We ran r²SCAN on Li at the Σ5 (310)[001] symmetric tilt grain boundary in fcc Cu (one solute atom per 0.81 nm²) (remark: not checked against measurements) and found that its E_seg^FS (substitutional site in bulk Cu → most stable site on either fracture surface, negative = bound) is -1.07 eV.
When tin segregated at the Cu(111)∥Mo(110) coincidence interface (Γ = 1/1.11 atoms/nm², 10:8 interface supercell, twisted by 5.3°, Mo lattice strained 0.3% and -1.7%) is calculated with r²SCAN (remark: not checked against measurements; an idealized interface, with no sites tried inside the Mo; the conductor would break within itself first), the free-surface segregation energy in copper, solute on the Cu fracture surface, referenced to a bulk substitutional site (negative if bound) is -1.52 eV.